Simulation summary

When wurtzite InSb (+3.38% shear deformation between [11-20] and [0001]) is calculated with PET-MAD-S 1.6 (machine-learned potential), the energy relative to the unstrained structure is 2.072 meV per atom and the shear stress component is 0.561 GPa.
When monoclinic PdPt2BiTe in P21/m is calculated with SCAN (remark: doubtful: it includes the strain energy of another functional's geometry), the formation energy per atom is -0.17 eV/atom.